## Ge8Se7Te (C2/m)
DFT-r2SCAN results
E_form: -0.11 eV/atom

## GaAl3B2N6 (P3m1)
DFT-PBE results
remark: doubtful: it includes the strain energy of another functional's geometry
E_form: -0.90 eV/atom

## LuFeBC (P4mm)
DFT-PBEsol results
E_form: -0.23 eV/atom

## GaY2BN4 (Pm)
PET-MAD-S 1.6 (machine-learned potential) results
E_form: -1.17 eV/atom

## silane (Cmcm)
RPBE results
remark: doubtful: it includes the strain energy of another functional's geometry
E_form: 0.54 eV/atom

## Mg5Zn3O8 (magnesium zinc oxide) (R3m)
DFT-PBE results
E_form: -2.14 eV/atom

## Ti-Pd-Zn compound Ti2PdZn (P4/mmm)
DFT-PBEsol results
E_form: -0.35 eV/atom

## Mg2Zn3S4Se (R3m)
DFT-PBE results
E_form: -0.99 eV/atom

## CdGaS2Cl (P2/m)
MS2 results
remark: doubtful: it includes the strain energy of another functional's geometry
E_form: -0.58 eV/atom

## Fe-Pt-Cu compound Fe2Pt2Cu3 (I4/mmm)
DFT-PBEsol results
remark: doubtful: it includes the strain energy of another functional's geometry
E_form: -0.07 eV/atom

## LuYNi4Si4 (lutetium yttrium nickel silicide) (C2/m)
DFT-r2SCAN results
remark: doubtful: it includes the strain energy of another functional's geometry
E_form: -0.87 eV/atom

## LuAuPF (R3m)
optB88-vdW results
remark: doubtful: it includes the strain energy of another functional's geometry
E_form: -1.62 eV/atom

## Ge7Sn (P3m1)
revPBE results
remark: doubtful: it includes the strain energy of another functional's geometry
E_form: 0.06 eV/atom

## Dy4Fe3C6 (R-3m)
DFT-PBE results
E_form: 0.48 eV/atom

## molybdenum mononitride (F-43m)
DFT-PBE results
E_form: -0.09 eV/atom
measured: MoN (phase not stated): formation enthalpy -17 kcal/mol, or -0.369 eV/atom

## SnWO5 (tin tungsten oxide) (Pm)
RPBE results
remark: doubtful: it includes the strain energy of another functional's geometry
E_form: -1.61 eV/atom